Task: estimate the r2SCAN result for Mn-doped InGaZnO4 (R3m, 11.1% of In sites substituted, 1.4×10²¹ cm⁻³) (host crystal with unmixed Ga and Zn layers at its undoped r2SCAN lattice constants, regularly spaced neutral dopants, without spin-orbit effects) (remark: not checked against measurements).
Answer: Mn contribution to the conduction band minimum 1.0 % and CB edge exchange splitting (minority spin minus majority spin) 0.015 eV